Computed values

- Ca2ScInO5 in Cmc21: r²SCAN elastic constant (C11) 206 GPa, elastic constant (C12) 77.3 GPa, elastic constant (C13) 35.4 GPa, elastic constant (C22) 273 GPa, elastic constant (C23) 95.2 GPa, elastic constant (C33) 68.6 GPa
- Co2Rh3Ir3 in Immm: HSE calculated band gap 0.00 eV
- Al2GaN3 in Cm, no. 8: r²SCAN shear modulus 126 GPa, Young's modulus 313 GPa, Poisson ratio 0.25, density 4.27 g/cm³, hydrostatic bulk modulus 206 GPa, universal anisotropy index 0.07
- RbMnSe2 in I-4m2: r2SCAN+rVV10 formation energy -0.97 eV per atom